Computed values

compound & symmetry & theory & formation energy from the elements [eV atom⁻¹] \\
\hline
TaRu & P4/mmm & r²SCAN & -0.35 \\
Sc2IrZn & P4/mmm & r²SCAN & -0.77 \\
VNi15Sb4 & P4/mmm & r²SCAN & -0.10 \\
Ba2PtSi & P21/m & r²SCAN & -0.76 \\
Na4Pm3ErS8 & R-3m & r²SCAN & -2.11 \\
Cs2NaAmI6 & Fm-3m & r²SCAN+rVV10 & -1.56 \\
Na2BaHfF8 & P2/m & r²SCAN & -3.70 \\
LaPtIn & Pnma & r²SCAN & -1.09 \\
RuHBr4 & C2/c & r²SCAN+rVV10 & -0.31 \\
C7H8O4 & P21/c & r²SCAN+rVV10 & -0.34 \\
FeCo5Zn2B2 & P4/mbm & r²SCAN & -0.04 \\
Cu2(SeO3)2·H2O & P21/c & r²SCAN & -0.85 \\
Y2Au2Bi & P4/mbm & r²SCAN+rVV10 & -0.88 \\
Sc2AuZn & Pmmn & r²SCAN & -0.65 \\
Rb2TlNpO6 & I4/mmm & r²SCAN & -2.05 \\
NdIrSi3 & I4mm & r²SCAN & -0.86 \\
SrFe3Si2 & P63/mmc & r²SCAN & -0.30 \\
Fe5PdPt6 & Cmmm & r²SCAN & -0.32 \\
Cs2TlPb2F7 & C2/m & r²SCAN & -2.51 \\
CaGdNi2Al4 & Amm2 & r²SCAN & -0.56 \\
Fe4AgAl5 & P4/mmm & r²SCAN & -0.17 \\
gadolinium dichloride & R3m & r²SCAN+rVV10 & -2.43 \\
Ti2ReZn & P4/mmm & r²SCAN & -0.41 \\
BaIr4In2Sn4 & I-42m & r²SCAN & -0.47 \\
Ba8As5F & I-4 & r²SCAN+rVV10 & -1.62 \\
Ca6Mg3In & P21/m & r²SCAN & -0.16 \\
Sr2AlSnTe5 & Cmc21 & r²SCAN+rVV10 & -1.09 \\
YbCuSb & P63/mmc & r²SCAN & -0.78 \\
Bi8S9 & R-3m & r²SCAN+rVV10 & -0.36 \\
RbBeScO3 & P21/m & r²SCAN & -2.92 \\
LaPdPtGe2 & P4/nmm & r²SCAN & -0.99 \\
Hf3Mn8Ga & P3m1 & r²SCAN & -0.14 \\